{"formula": "CaBr₂Cl₄", "sg": "P2/m, #10", "xc": "DFT-HSE06", "calculated lowest direct bandgap [eV]": 2.48}